{"compound": "[Sn(H2PO4)2(OH)2(H2O)2](aq)", "system": "octahedral, singlet, ligand bound by 2 phosphoryl O, protonated at phosphoryl O ×4; ligand, in any protonation state: phosphate", "method": "ωB97M-V/SMD//B3LYP-D4 with no outer waters", "smallest Wiberg bond order of the Sn–O–P bonds to the ligand": 0.46, "largest Sn–O(phosphoryl) Wiberg bond index of the ligand": 0.47, "smallest Sn–O(hydroxide) Wiberg bond index (WBI)": 0.57, "largest Wiberg index between tin and any coordinated OH⁻": 0.66, "minimum tin–water Wiberg bond index": 0.32, "WBI_max(Sn–OH₂)": 0.37}